Computed values

Formula; System; Functional; Remark; Result
α-cristobalite SiO2(101) at a single-silanol coverage of 4.9 groups/nm²; etch step (*O)3SiCl + HF(g) + H2O(g) → (*O)2SiClF + *OH + H2O(g) (HF breaking the Si-O back bond, with H2O as the proton's relay), cell area 1.63 nm²; r²SCAN+rVV10; not checked against measurements; "coadsorption energy E_coads of both reactant molecules (negative = bound) -1.41 eV; reaction energy from separated reactants to separated products 0.18 eV; ΔE on going from isolated reactants to isolated products at the preferred site among those tested -0.45 eV; final-state energy relative to the separated reactants (products still adsorbed) -0.35 eV"
Si(100)-(2×1), with one H on each dimer atom; "etch step (*Si)2Si(OH)2 + H2O(g) + NH3(g) → (*Si)Si(OH)3 + *SiH + NH3(g) (H2O breaking the Si-Si back bond, with NH3 as the proton's relay; once the site has reacted with 1 H2O), 1.18 nm² cell"; HSE06-D3(BJ)//r²SCAN+rVV10 with a CCSD(T) cluster correction; not checked against measurements; "coadsorption energy of the two molecules before reaction (negative = bound) -0.95 eV; reaction energy from the separated reactants to the separated products -0.80 eV; E(adsorbed products) − E(separated reactants) -1.29 eV; reaction energy of the product desorption step 0.49 eV"